Simulation summary

| Formula | Case | Method | Remark | Result |
|---|---|---|---|---|
| vacuum-separated Hf$_{0.5}$Zr$_{0.5}$O$_2$ (101) slab containing 8 cation planes and constructed from the non-centrosymmetric orthorhombic structure (space group Pca2_1) | polar axis along c, alternating Hf and Zr planes, 3 H$_2$O adsorbed per 37 Å² surface cell on each side | PBEsol on r2SCAN+rVV10 geometries | not checked against measurements; includes the effect of the field from its faces' net charge; it may have no barrier to the lower form; only metastable | surface excess energy per unit area relative to the parent crystal and gaseous H$_2$O at 0 K, averaged over both sides 0.001 J m-2; E$_{rel}$ w.r.t. monoclinic P21/c bulk and H$_2$O(g) at 0 K 55.6 meV per cation |
| vacuum-separated ZrO$_2$ (011) slab containing 3 cation planes and constructed from the non-centrosymmetric orthorhombic structure (space group Pca2_1) | polar axis [001], no adsorbates, faces labeled by the initial (as-cut) polarization direction | r2SCAN on r2SCAN+rVV10 geometries | not checked against measurements; the film left that phase as it relaxed, and what it became depends on the search | surface excess energy per unit area relative to the parent crystal, averaged over both sides 1.423 J m-2; energy difference E − E$_m$ (m: bulk monoclinic P21/c phase) 1170.0 meV per cation; vacuum level of the positively polarized surface relative to the negatively polarized surface -1.33 eV |
| a free-standing (001) film of 8 cation layers cut from polar orthorhombic (Pca21) HfO2 | polar axis c, bare, faces named by its polarization as cut | LDA on r2SCAN+rVV10 geometries | not checked against measurements; the film left that phase as it relaxed, and what it became depends on the search | surface excess energy per unit area relative to the parent crystal, averaged over both sides 1.755 J m-2; energy difference E − E$_m$ (m: bulk monoclinic P21/c phase) 407.3 meV per cation; vacuum level of the positively polarized surface relative to the negatively polarized surface 0.00 eV |